formula  space group  case  expt.  method  remark  enthalpy of formation [eV/atom]
MoWCo3  No. 9  -  -  GAM  doubtful: it includes the strain energy of another functional's geometry  0.3
PuGaSn  No. 191  -  -  AM05  -  -0.3
Hf4InGaC2  No. 166  -  -  r2SCAN  -  -0.8
Ta2IrNi8  No. 12  -  -  r2SCAN  -  -0.2
LuCuO2  No. 194  -  -  r2SCAN  -  -2.6
Sn3Ge3SeS3Te2  No. 1  P1 order with 38% unlike pairs  -  PBEsol  -  -0.3
Cd6SSe2Te3  No. 25  -  -  LDA  doubtful: it includes the strain energy of another functional's geometry  -0.4
Ru3CoCu6Al2  No. 8  -  -  optPBE-vdW  doubtful: it includes the strain energy of another functional's geometry  0.0
Fe2PtAl3  No. 123  -  -  HSE06  doubtful: it includes the strain energy of another functional's geometry  -0.3
AgCuPS4  I-4  -  -  PET-OMat-S (machine-learned potential)  -  -0.2
C10H12P2O4  No. 2  -  -  r2SCAN+D3(BJ)  -  -0.3
CrNi2Ga  No. 221  -  -  r2SCAN  not the ground state; doubtful: it includes the strain energy of another functional's geometry  -0.1
Y3Ag2Al7  R-3m  -  -  HSE06  doubtful: it includes the strain energy of another functional's geometry  -0.5
AgZnNbO4  I-4  -  -  r2SCAN  -  -1.9
Zn2CdO3  No. 36  -  -  r2SCAN  -  -1.5
SrYF5  No. 123  -  -  RPA@r2SCAN  doubtful: it includes the strain energy of another functional's geometry  -4.3
zinc metastannate  No. 38  -  -  LDA  -  -1.5
CuInSn6  R-3  -  -  PBEsol  -  0.0
Cr4AgZnSe8  No. 216  -  -  optPBE-vdW  -  -0.5
RuPd3GeSi3  No. 146  -  -  MACE-MPA-0 (machine-learned potential)  -  -0.5
FeMnSe3  No. 11  -  -  LDA  doubtful: it includes the strain energy of another functional's geometry  -0.3
Hf4Ru5In  No. 123  -  -  r2SCAN+SOC  -  -0.7
In2Au4SbP  No. 139  -  -  r2SCAN  -  0.0
CrCoGe  No. 194  -  -  PBEsol  -  -0.1
barium nitride  No. 164  -  Ba3N2 (phase not stated): formation enthalpy -364 kJ/mol (298 K)  HSE06  -  -0.3
C7H7NO2Se4  No. 14  -  -  rVV10  -  -0.1
Ir2Rh3Ag  P3m1  -  -  WC  doubtful: it includes the strain energy of another functional's geometry  0.1
MnZnB  No. 65  -  -  RPA@PBEsol  doubtful: it includes the strain energy of another functional's geometry  -0.1
CdHg4S3Te2  No. 44  -  -  PBEsol  -  -0.2
Y2Co6Al3B  No. 187  -  -  PBEsol  -  -0.4
ZrSn5Ga2O2  No. 38  -  -  HSE06  -  -0.4
TaAg2Cu  P4/mmm  -  -  r2SCAN  -  0.3